First-principles data

When interstitial H in CdAlSbTe in Pmn21 is calculated with the study of a defect (r2SCAN+rVV10, against HSE06's band edges), the defect formation energy for a midgap Fermi level, minimized over the allowed atomic chemical potentials is 1.78 eV.
We ran r2SCAN meta-GGA on a dilute Cu impurity in W<sub>3</sub>MoC<sub>4</sub> in P-6m2 and found that its Cu solution energy E<sub>sol</sub> is 4.09 eV, its Cu solution enthalpy at saturation is 4.09 eV and its volume change per Cu solute atom is -0.8 Å³.
When BiSb<sub>2</sub>AsO<sub>6</sub> in P-1 is calculated with r2SCAN meta-GGA, the heat of formation is -1.35 eV per atom.
When W<sub>2</sub>MoO<sub>9</sub> in P-1 is calculated with r2SCAN+U (remark: with most of the surface rearranged), the Wulff-averaged surface energy is 0.42 J m-2, the dominant facet family's share of the equilibrium crystal shape (ECS) area is 30 %, the flatness of the equilibrium crystal shape is 1.24, the equilibrium crystal shape (ECS) elongation is 1.35, the Wadell sphericity of the Wulff polyhedron is 0.84 and the E<sub>form</sub> (5 nm NP) is -2.022 eV per atom.
When Ca<sub>In</sub> in NaLi<sub>3</sub>Cd<sub>2</sub>In<sub>4</sub>S<sub>10</sub> in P2<sub>1</sub> is calculated with r2SCAN+rVV10, against HSE06's band edges, the donor energy level below the bottom of the conduction band is 2.12 eV, the energy of the defect's acceptor level (E<sub>VBM</sub> = 0) is 1.07 eV and the energy separation between the deepest defect level and the nearest band edge is 1.07 eV.
We ran an estimate of the branch point (r2SCAN) on ScGaO3 in Pnma (remark: by a rule for s and p bands) and found that its E<sub>CNL</sub> − E<sub>V</sub> is 2.29 eV.
We ran r2SCAN meta-GGA on Sc5Ti4N7 in C2/m and found that its heat of formation is -1.87 eV per atom.
When Cu<sub>i</sub> in X2-Sc<sub>2</sub>SiO<sub>5</sub> is calculated with r2SCAN, against HSE06's band edges, the donor energy level below the bottom of the conduction band is 1.27 eV, the energy of the defect's acceptor level (E<sub>VBM</sub> = 0) is 5.16 eV and the energy separation between the deepest defect level and the nearest band edge is 1.97 eV.
When GaAl3P4 in Pmn21 is calculated with r2SCAN meta-GGA, the mean atomic volume is 20.5 Å³/atom.
When Na2MgSiTe4 in I-4 is calculated with HSE06 hybrid DFT, the calculated minimum direct band gap is 2.84 eV, the calculated electronic band gap E<sub>g</sub> with SOC included is 2.44 eV, the ρ<sub>calc</sub> is 3.63 g cm⁻³ and the E<sub>hull</sub> (compound itself excluded from the hull) is 38 meV atom⁻¹.
When Y<sub>8</sub>Ru<sub>3</sub>Pd<sub>21</sub> in Fm-3m is calculated with r2SCAN meta-GGA, the ρ<sub>calc</sub> is 9.83 g cm⁻³, the E<sub>hull</sub> (compound itself excluded from the hull) is 81 meV atom⁻¹, the cohesive energy E<sub>c</sub> is 5.04 eV per atom and the DOS at E<sub>F</sub> is 0.48 per eV per atom.
We ran r2SCAN meta-GGA on BaPdSi in P213 and found that its ρ<sub>calc</sub> is 6.00 g cm⁻³, its E<sub>hull</sub> (compound itself excluded from the hull) is -108 meV atom⁻¹, its cohesive energy E<sub>c</sub> is 4.41 eV per atom and its DOS at E<sub>F</sub> is 0.22 per eV per atom.
When the (120) facet of ZnBe<sub>3</sub>Se<sub>4</sub> in Pmn2<sub>1</sub> is calculated with r2SCAN meta-GGA, the surface energy σ is 0.47 J m-2.
When NaPt8 in C2/m is calculated with r2SCAN meta-GGA, the ρ<sub>calc</sub> is 19.10 g cm⁻³, the E<sub>hull</sub> (compound itself excluded from the hull) is 44 meV atom⁻¹, the cohesive energy E<sub>c</sub> is 5.27 eV per atom and the DOS at E<sub>F</sub> is 1.31 per eV per atom.
We ran an optimally tuned hybrid (PBE-based) on TaO(AsO4) in P21/c and found that its tuned fraction of short-range exact exchange is 23.9 % and its second central moment of the Wannier function used in the tuning procedure is 1.11 Å².
We ran r2SCAN meta-GGA on the (20-25) facet of Zr<sub>2</sub>Fe<sub>3</sub>Co in R-3m and found that its work function Φ is 3.78 eV.